wurtzite AlN with Zn on 8.33% of the cation sites and V on 4.17% of the cation sites, stress-free, one quasi-random Al42Zn4V2N48 cell, uniform polarization reversal through the layered hexagonal structure / r2SCAN+rVV10 (remark: this method missed its lab check; real films switch at far lower fields) / intrinsic coercive field for forward switching, from the steepest slope of the energy path: 29.0 MV/cm / ideal coercive field from the steepest point of the switching energy profile, backward: 28.8 MV/cm